1. InAlCTe (#160), (11$\bar{2}$0) facet, 5.3 Å film: PBE+D4 (remark: doubtful: it includes the strain energy of another functional's geometry) E$_{surf}$ 0.70 J m-2